Calculated properties

[harmonic transition-state theory on r2SCAN+rVV10//rev-vdW-DF2] reaction Ru(cymene)(chd)* → Ru(cyclo[CH2CHCHCHCHCH])(cymene)* + H* on Ru(0001) precovered with 5.7 CO per nm², 1.59 nm² cell, chd: 1,3-cyclohexadiene, cymene: p-cymene (remark: the same calculation in rev-vdW-DF2 missed its lab check on clean surfaces' barriers; any barrier to entering the layer is left out; may be too fast, as any rise to the separated fragments isn't counted): log10 of the reaction probability per collision from the gas (300 °C, if the layer doesn't block it) = 0.0
[harmonic transition-state theory on RPBE//rev-vdW-DF2] the reaction Ir(C2H4)2(acac)* → Ir(CH3C(O)CC(CH3)O)(C2H4)2* + H* on Ir(211) precovered with 2.2 Si per nm², 1.82 nm² cell, acac: acetylacetonate (remark: may be too fast, as any rise to the separated fragments isn't counted): log10 of the reaction probability per collision from the gas (300 °C) = -7.3